[GGA-PBEsol] In2Ga2STe5 (Cm), (010) surface, 4.2 Å film: surface energy = 0.19 J m⁻²
[r2SCAN meta-GGA] monoclinic Hf2N2O(100) surface (C2/m), 17.7 Å thin film: surface energy = 1.83 J m⁻²
[LDA (VWN)] cubic KNa2Sb(110) surface (Fm-3m), 13.6 Å thin film (remark: doubtful: it includes the strain energy of another functional's geometry): surface energy = 0.43 J m⁻²
[GGA-PBEsol] monoclinic Pb3S2Br2(001) surface (C2/m), 7.6 Å thin film: surface energy = 0.07 J m⁻²
[HSE06 hybrid DFT] monoclinic strontium tungstate(010) surface (P2/c), 5.8 Å thin film (remark: doubtful: it includes the strain energy of another functional's geometry): surface energy = 0.34 J m⁻²
[PET-MAD-S 1.6 (machine-learned potential)] trigonal ordered Zr0.5Ti0.5N(10-10) surface (P-3m1), 6.3 Å thin film: surface energy = 2.78 J m⁻²
[HSE06 hybrid DFT] tetragonal HfZrCN(100) surface (I-4m2), 4.6 Å thin film (remark: doubtful: it includes the strain energy of another functional's geometry): surface energy = 1.80 J m⁻²
[GGA-PBEsol] monoclinic Sc3AsTe(010) surface (P2_1/m), 7.9 Å thin film: surface energy = 1.27 J m⁻²
[HSE06 hybrid DFT] hexagonal PdPtGe(10-10) surface (P6_3mc), 7.1 Å thin film (remark: doubtful: it includes the strain energy of another functional's geometry): surface energy = 1.74 J m⁻²
[Stillinger-Weber (force field)] tetragonal ordered Cd0.5Hg0.5S(100) surface (P-4m2), 14.5 Å thin film: surface energy = 0.79 J m⁻²
[r2SCAN meta-GGA] InGaNAs (Pmc21), (110) surface, 13.2 Å film: surface energy = 0.69 J m⁻²
[HSE12s] monoclinic Mg6S5Se(010) surface (C2/m), 11.1 Å thin film (remark: doubtful: it includes the strain energy of another functional's geometry): surface energy = 1.01 J m⁻²
[PET-OMAD-S (machine-learned potential)] monoclinic Sc3MoN4(010) surface (P2/c), 12.4 Å thin film: surface energy = 2.55 J m⁻²
[BEEF-vdW] tetragonal Ba2NiN2(001) surface (I4/mmm), 18.9 Å thin film (remark: doubtful: it includes the strain energy of another functional's geometry): surface energy = 0.52 J m⁻²
[r2SCAN+rVV10] PdNiGe (P-62m), (10-10) surface, 5.4 Å film (remark: doubtful: it includes the strain energy of another functional's geometry): surface energy = 1.90 J m⁻²
[HSE06 hybrid DFT] Mo2Si3C5 (Imm2), (010) surface, 22.9 Å film (remark: doubtful: it includes the strain energy of another functional's geometry): surface energy = 1.69 J m⁻²
[r2SCAN meta-GGA] orthorhombic Hf5Ru6Sn(001) surface (Immm), 13.6 Å thin film: surface energy = 2.76 J m⁻²
[vdW-DF2] Sc3Ru3Ge2Si (P-62m), (10-10) surface, 17.9 Å film (remark: doubtful: it includes the strain energy of another functional's geometry): surface energy = 1.43 J m⁻²
[GGA-PBEsol] scheelite-type potassium pertechnetate(001) surface, 9.4 Å thin film: surface energy = 0.15 J m⁻²
[SevenNet-0 (machine-learned potential)] monoclinic Sc6GeS5(010) surface (C2/m), 16.5 Å thin film: surface energy = 0.95 J m⁻²
[EAM (force field)] Ni3CuAl2 (Cmmm), (100) surface, 3.5 Å film: surface energy = 1.47 J m⁻²
[PET-OMat-S (machine-learned potential)] tetragonal Hf5In(110) surface (P4/mmm), 6.6 Å thin film: surface energy = 1.52 J m⁻²
[GGA-PBEsol] monoclinic zirconia(110) surface (P2_1/c), 7.3 Å thin film: surface energy = 1.31 J m⁻² [lab value: ZrO2 (monoclinic, P21/c): mean surface energy 3.4 J/m² (surface enthalpy, anhydrous surface, averaged over facets, calorimetry on nanoparticles)]
[r2SCAN meta-GGA] InGaO2 (R-3m), (10-10) surface, 3.5 Å film: surface energy = 1.17 J m⁻²